Computed values

r2SCAN predicts that the (100) surface of CuY3O in Cmcm (7.1 Å thick film) has a mean density of states in a window of roughly ±0.4 eV centred on E_F of 0.792 states/eV per atom.

r2SCAN+D3(BJ) gives 1T-TaS2 in P-3m1 a mean density of states in a window of roughly ±0.4 eV centred on E_F of 0.455 states/eV per atom.

r2SCAN predicts that TiPSe in Immm has a lattice parameter a of 3.401 angstrom, a unit-cell edge length b of 4.852 angstrom, a c-axis length of 12.11 angstrom, a calculated density of 5.247 g/cc, a mean NN distance of 2.504 angstrom and a shortest interatomic contact of 2.292 angstrom.

HSE06 gives the (001) surface of Nb2Te in C2/m (9.5 Å film) a vacuum work function of 3.82 eV.

MS-PBEl gives HfZrPtTe6 in P3m1 a mean density of states in a window of roughly ±0.4 eV centred on E_F of 0.272 states/eV per atom.

r2SCAN+rVV10 gives the (001) surface of PtNbSi in Pnma (3.7 Å thick film) a mean density of states in a window of roughly ±0.2 eV centred on E_F of 0.670 states/eV per atom.

HSE06 gives Ba3Zn2P4 in C2/m a calculated energy band gap of 0.21 eV.

PBEsol predicts that Ba3Ru2O7 in I4/mmm has a mean density of states in a window of roughly ±0.4 eV centred on E_F of 0.573 states/eV per atom, a spin polarization around the Fermi energy of -4.68 % and a highest spin moment of any atom of 0.710 μ_B.

AM05 predicts that neutral Mg_i in ZnCdMg2S4 in P3m1 (48-atom supercell, referenced to the pure elements) (remark: doubtful: it includes the strain energy of another functional's geometry) has a defect formation energy of 1.30 eV.

r2SCAN predicts that a neutral Co vacancy (6-fold site) in Ti4Co7Ge6 in Im-3m (34-atom cell) has a mean density of states in a window of roughly ±0.4 eV centred on E_F of 0.756 states/eV per atom.

r2SCAN gives InAlGa2P3Sb in Pm an InAl3P3Sb–InGa3P3Sb mixing energy (R3m endmembers as reference) of 6.042 meV/atom.

MS-B86bl gives FeW2Ta3 in P4/mmm a mean density of states in a window of roughly ±0.4 eV centred on E_F of 0.666 states/eV per atom, a spin polarization around the Fermi energy of 20.03 % and a highest spin moment of any atom of 1.285 μ_B.

r2SCAN+rVV10 predicts that Sn_In (site 1 of 3) in In3Sr5 in Fmmm (1 out of 12) has a mean density of states in a window of roughly ±0.4 eV centred on E_F of 0.928 states/eV per atom.

optB88-vdW gives an ultrathin sheet of Sn3GeS4Se4 in Pm (N = 2 layers) an ionization energy of 6.26 eV.

PBEsol predicts that a thin film exposing the (311) face of Al2Pt (about 7 Å thick, with indium in place of the outermost aluminum) has a mean density of states in a window of roughly ±0.2 eV centred on E_F of 0.531 states/eV per atom.

BEEF-vdW gives the (10-10) surface of Sc2GeSe in R-3m (4.4 Å thick film) a vacuum work function of 3.80 eV.

BEEF-vdW predicts that neutral Vac_S in AuV4C2S in P-6m2 (cell size N_atoms = 32) has a mean density of states in a window of roughly ±0.4 eV centred on E_F of 0.722 states/eV per atom.

HSE06 predicts that ScK3H2F4 in C2/m has a calculated energy band gap of 5.38 eV.

vdW-DF2 predicts that neutral V_Ga (site 3 of 3) in AlGa3NAs3 in Pm (32-atom supercell, referenced to the pure elements) has a defect formation energy of 1.59 eV.

HSE06 predicts that Al2CoY in Cmcm has a calculated energy band gap of 0.00 eV.

sX-LDA gives ZrF4 in P21/c a calculated energy band gap of 8.12 eV.

r2SCAN predicts that Hf substituting for Ti in Ti6Pt7Al16 in Fm-3m (1 in 6) has a mean density of states in a window of roughly ±0.4 eV centred on E_F of 0.281 states/eV per atom.

r2SCAN gives Zr_Y (10-fold site) in NiY2Ge6 in Pm (1 out of 8) a lattice parameter a of 3.966 angstrom, a unit-cell edge length b of 4.029 angstrom, a c-axis length of 10.79 angstrom, an average bond length at the dopant site (10 nearest neighbors) of 2.972 angstrom and a lattice volume change on a per-atom basis of -1.536 %.

HSE12s predicts that Zr_Y in SnPdY in P-62m (with 16.7% zirconium) has a mean density of states in a window of roughly ±0.4 eV centred on E_F of 0.294 states/eV per atom.

PBEsol gives the (110) surface of BaPdCuGa2 in P4/nmm (10.9 Å film) a calculated energy band gap of 0.00 eV.

PBEsol predicts that the (110) surface of Ag8Zn2Ga in C2/m (7.8 Å film) has a surface energy per unit area of 1.18 J/m^2.

r2SCAN gives the (100) surface of GaRb4I5 in I4 (22.5 Å thick film) an ionization energy of 5.19 eV.

PBEsol predicts that the (100) surface of Pd2Nb5 in I4/mmm (6.6 Å thick film) has a mean density of states in a window of roughly ±0.2 eV centred on E_F of 1.361 states/eV per atom.

MACE-MPA-0 (machine-learned potential) gives neutral V_Hf (site 2 of 3) in ZrHf3S4Se4 in P2/m (24-atom supercell, referenced to the pure elements) (remark: doubtful: it includes the strain energy of another functional's geometry) a defect formation energy of 6.39 eV.

PET-MAD-S 1.6 (machine-learned potential) predicts that H_N (site 1 of 2) in Nb3CN2 in P21 (1 out of 8) has a substitution energy of 2.23 eV.

PBEsol gives neutral As_Cu in Cu2UAs2 in P-3m1 (cell size N_atoms = 30) a mean density of states in a window of roughly ±0.4 eV centred on E_F of 1.091 states/eV per atom, a spin polarization around the Fermi energy of 81.27 %, a M_tot per cell of 12 μ_B and a highest spin moment of any atom of 1.792 μ_B.

PBEsol gives Ga6N3P2As in C222 a calculated widest gap in the density of states around E_F of 0.674 eV and a calculated energy gap between occupied and unoccupied states of 0.674 eV.